Computed values

formula, case, functional, remark, result
exchange reaction SiH(OCH₃)₃(g) + AlH₃(g) → SiH₂(OCH₃)₂(g) + AlH₂(CH₃O)(g), -, CCSD(T)//ωB97X-D3(BJ), not checked against measurements, reaction enthalpy at 298 K -18.2 kJ/mol
gas-phase oxygen transfer Ir(EtCp)(CO) + N2O → IrO(EtCp)(CO) + N2, -, ωB97M-V//ωB97X-D3(BJ), this method missed its lab check on transition metals' reaction enthalpies; strong spin-orbit coupling is left out, reaction enthalpy at 298 K -247.7 kJ/mol; Gibbs energy of reaction at 100 °C and 1 bar -238.7 kJ/mol; Gibbs energy of reaction at 200 °C and 1 bar -236.5 kJ/mol; Gibbs energy of reaction at 300 °C and 1 bar -234.4 kJ/mol; Gibbs energy of reaction at 400 °C and 1 bar -232.3 kJ/mol
the gas-phase protolysis Sn(NH2)Cl + NH3 → Sn(NH2)2 + HCl, -, r²SCAN-D4//ωB97X-D3(BJ), -, reaction enthalpy at 298 K 103.5 kJ/mol
gas-phase reaction SnH₃(CH₃) + H₂ → SnH₄ + CH₄, -, ωB97M-V//ωB97X-D3(BJ), -, reaction enthalpy at 298 K -36.4 kJ/mol; Gibbs energy of reaction at 100 °C and 1 bar -36.6 kJ/mol; Gibbs energy of reaction at 200 °C and 1 bar -36.2 kJ/mol; Gibbs energy of reaction at 300 °C and 1 bar -35.4 kJ/mol; Gibbs energy of reaction at 400 °C and 1 bar -34.3 kJ/mol
the gas-phase abstraction SiH2I2 + GeH3 → SiH2I + GeH3I, -, CCSD(T)//ωB97X-D3(BJ), -, reaction enthalpy at 298 K 18.4 kJ/mol
gas-phase protolysis Cu(hfac)(cod) + CH3OH → Cu(CH3O)(cod) + Hhfac, "Hhfac: hexafluoroacetylacetone (enol), cod: 1,5-cyclooctadiene, hfac: hexafluoroacetylacetonate", ωB97M-V//ωB97X-D3(BJ), this method missed its lab check on transition metals' reaction enthalpies, reaction enthalpy at 298 K 149.4 kJ/mol; Gibbs energy of reaction at 100 °C and 1 bar 138.0 kJ/mol; Gibbs energy of reaction at 200 °C and 1 bar 134.7 kJ/mol; Gibbs energy of reaction at 300 °C and 1 bar 131.3 kJ/mol; Gibbs energy of reaction at 400 °C and 1 bar 128.0 kJ/mol
gas-phase reaction CH2CCHNH2 → CH2CCNH + H2, -, PBE0-D3(BJ), not checked against measurements, reaction enthalpy at 298 K 148.6 kJ/mol; reaction entropy at 298 K and 1 bar 115 J/(mol K)
exchange reaction VOCl₃(g) + AlI₃(g) → VOCl₂I(g) + AlClI₂(g), -, CCSD(T)//ωB97X-D3(BJ), not checked against measurements, reaction enthalpy at 298 K -11.8 kJ/mol
gas-phase F/N(CH₃)₂ exchange between ZrF₄ and Al(N(CH₃)₂)3 yielding Zr(N(CH₃)₂)F₃ and Al(N(CH₃)₂)2F, -, PW6B95-D3(BJ)//ωB97X-D3(BJ), not checked against measurements, reaction enthalpy at 298 K -5.1 kJ/mol
the gas-phase ligand exchange MoHCp(CO)3 + SiH3N(CH3)2 → Mo(N(CH3)2)Cp(CO)3 + SiH4, -, PBE0-D3(BJ)//ωB97X-D3(BJ), not checked against measurements, reaction enthalpy at 298 K 123.5 kJ/mol
exchange reaction GaF₃(g) + BBr₃(g) → GaBrF₂(g) + BBr₂F(g), -, PW6B95-D3(BJ)//ωB97X-D3(BJ), not checked against measurements, reaction enthalpy at 298 K -117.0 kJ/mol
exchange reaction Si(OCH₃)₄(g) + Zn(C₂H₅)₂(g) → Si(CH₂CH₃)(OCH₃)₃(g) + Zn(C₂H₅)(CH₃O)(g), -, r²SCAN-D4//ωB97X-D3(BJ), not checked against measurements, reaction enthalpy at 298 K 44.5 kJ/mol